First-principles data

When a sheet of Sn4S3Se (+2.25% biaxial strain in its plane) is calculated with MACE-MPA-0 (machine-learned potential), the strain energy per atom is 6.306 meV/atom and the average in-plane stress (tensile positive) is 1.859 N/m.
We ran r2SCAN meta-GGA on Si (silicon) in C2/m, monoclinic (under biaxial strain of -0.8% in the (001) plane) and found that its strain energy per atom is 1.440 meV/atom and its average in-plane stress (tensile positive) is -1.388 GPa.
We ran MACE-MPA-0 (machine-learned potential) on Mg2Zn3O5 in Imm2, orthorhombic (-1.5% strain applied along the [100] axis) and found that its strain energy per atom is 1.107 meV/atom and its applied uniaxial stress (σ > 0 for tension) is -1.939 GPa.
We ran PET-MAD-S 1.6+D3(BJ) (machine-learned potential) on Al2TeSe in P-6m2 (+1.5% shear strain between [11-20] and [0001]) and found that its strain energy per atom is 0.149 meV/atom and its shear component of the stress tensor is 0.118 GPa.
When hcp cadmium (ε = +2.25% along [11-20], all other strain components zero) is calculated with PET-MAD-S 1.6 (machine-learned potential), the strain energy per atom is 2.434 meV/atom and the applied uniaxial stress (σ > 0 for tension) is 1.544 GPa.
We ran Stillinger-Weber (force field) on 18R-zinc sulphide (under biaxial strain of +1% in the (0001) plane) and found that its strain energy per atom is 1.154 meV/atom and its average in-plane stress (tensile positive) is 0.921 GPa.
When WMoS2Se2 in P3m1 (+2.4% biaxial strain in the (0001) plane, other dimensions held) is calculated with rev-vdW-DF2, the strain energy per atom is 16.64 meV/atom and the average in-plane stress (tensile positive) is 5.458 GPa.
We ran DFT (PBE) on GeSi4 in R-3m, rhombohedral (-1.5% strain applied along the [1-100] axis) and found that its strain energy per atom is 2.229 meV/atom and its applied uniaxial stress (σ > 0 for tension) is -2.273 GPa.
When In4Al4P4Sb3As in R3m, rhombohedral (under biaxial strain of +1% in the (0001) plane) is calculated with AM05, the strain energy per atom is 2.055 meV/atom and the average in-plane stress (tensile positive) is 1.257 GPa.
When Ga7N2P5 in R3m, rhombohedral (+1.5% biaxial strain in (0001), no Poisson relaxation) is calculated with PET-OMat-S (machine-learned potential), the strain energy per atom is 4.975 meV/atom and the average in-plane stress (tensile positive) is 2.840 GPa.
When WMoSi4 in C2/m (+2% uniaxial strain along [100]) is calculated with DFT (PBEsol), the strain energy per atom is 7.803 meV/atom and the applied uniaxial stress (σ > 0 for tension) is 9.264 GPa.
We ran RPBE on a sheet of MoSeTe (in-plane εxx = εyy = +1.5%) and found that its strain energy per atom is 5.207 meV/atom and its average in-plane stress (tensile positive) is 1.590 N/m.
When ZnCd5Te6 in P31m, trigonal (under biaxial strain of +2% in the (0001) plane) is calculated with r2SCAN meta-GGA, the strain energy per atom is 5.737 meV/atom and the average in-plane stress (tensile positive) is 1.450 GPa.
We ran PET-MAD-S 1.6 (machine-learned potential) on rhombohedral antimony in R-3m, rhombohedral (under biaxial strain of +2.25% in the (11-20) plane) and found that its strain energy per atom is 6.105 meV/atom and its average in-plane stress (tensile positive) is 1.361 GPa.
When HfZrO4 (HZO) in P-4m2, tetragonal (under biaxial strain of +1.5% in the (001) plane) is calculated with DFT-LDA, the strain energy per atom is 8.759 meV/atom and the average in-plane stress (tensile positive) is 8.967 GPa.
We ran r2SCAN meta-GGA on BaSr2Sn3O9 in P4/mmm, tetragonal (+0.8% strain applied along the [110] axis) and found that its strain energy per atom is 0.585 meV/atom and its applied uniaxial stress (σ > 0 for tension) is 1.978 GPa.